Calculations on InAl4P5 (space group Imm2) with GFN1-xTB (tight binding) yield a lowest zone-centre optic mode frequency (negative when imaginary) of 62.14 cm⁻¹.
Calculations on orthorhombic Mg1 O1 Sc3 (space group Pmmm) with SevenNet-l3i5 (machine-learned potential) (remark: doubtful: it relaxed to a cell whose proportions differ from the given one's by over 8%; without LO-TO splitting) yield a maximum zone-center phonon frequency (no LO-TO splitting) of 384 cm⁻¹.